diamond cubic silicon, Au–B complex (Au_Si–B_Si), charge +1, spin 1/2, about C3v symmetry, nucleus: Au with 1 B at 2.23 Å and 3 Si at 2.51 Å, part of the defect, 2.23 Å from the atom with the most spin; PBEsol on HSE06 geometries (remark: sensitive to the k-mesh); spin density integrated over the atom's Voronoi cell: 0.104 electrons